With RPBE//rev-vdW-DF2, we obtain for SiCl4 adsorbed on Si-terminated MnP-type RhSi(011) (axes b < a < c) precovered with 10.1 F per nm² (1.58 nm² cell) (remark: the same calculation in rev-vdW-DF2 missed its lab check on clean surfaces; the surface itself rearranges; the layer rearranges into a lower form than its reference; the layer has a lower arrangement that the search missed; may include a further rebuilding of the surface) an adsorption energy ΔE_ads (exothermic negative) of 0.43 eV and a ΔE_ads relative to the clean surface (positive = weaker adsorption) of 0.15 eV.

Calculations on a Na_Pb center in lead zirconium oxide (PbZrO3) (#55) (site 4h, CN = 8 (O), ⟨d⟩ = 2.73 Å, elemental chemical-potential references) with HSE06 hybrid DFT (remark: not checked against measurements) yield a defect formation energy with EF halfway between the VBM and CBM of -1.37 eV, a preferred defect charge q with the electron chemical potential at mid-gap of -1 e and a formation energy at the VBM for charge state -1 of 0.59 eV.